compound, theory, remark, result, experiment
interface of SrTiO3 with CaTiO3 grown on NaNbO3(001), a dielectric-dependent hybrid+SOC, this method failed a lab check: barrier for electrons, barrier height for electrons going from SrTiO3 to CaTiO3 0.193 eV, -
CdS/InP on InP(110), HSE06+SOC, this method failed a lab check: barrier for electrons, barrier height for electrons going from CdS to InP 0.208 eV, "the interface of InP with CdS: conduction band offset 0.3 eV (in size, (100) face, crystalline CdS on InP(100), photoemission)"
interface of InxGa1−xAs (x = 0.6875) with In0.1875Ga0.8125As0.6875Sb0.3125 grown on InP(110), HSE06+SOC, -, barrier height for electrons going from In0.6875Ga0.3125As to In0.1875Ga0.8125As0.6875Sb0.3125 0.270 eV; barrier height for holes going from In0.6875Ga0.3125As to In0.1875Ga0.8125As0.6875Sb0.3125 -0.249 eV; computed band gap Eg of In0.6875Ga0.3125As 0.500 eV; computed band gap Eg of In0.1875Ga0.8125As0.6875Sb0.3125 0.521 eV, -
In0.125Al0.125Ga0.75As/Al0.1875Ga0.8125As0.9375Sb0.0625 on GaAs(001), HSE06+SOC, -, barrier height for electrons going from In0.125Al0.125Ga0.75As to Al0.1875Ga0.8125As0.9375Sb0.0625 0.140 eV; barrier height for holes going from In0.125Al0.125Ga0.75As to Al0.1875Ga0.8125As0.9375Sb0.0625 -0.0186 eV; computed band gap Eg of In0.125Al0.125Ga0.75As 1.28 eV; computed band gap Eg of Al0.1875Ga0.8125As0.9375Sb0.0625 1.40 eV, -